- Cd<sub>4</sub>BeO<sub>5</sub> (Cmc2<sub>1</sub>): r2SCAN meta-GGA ρ 6.79 g/cm3, energy relative to the most stable decomposition products 84 meV per atom, atomization energy per atom 3.75 eV per atom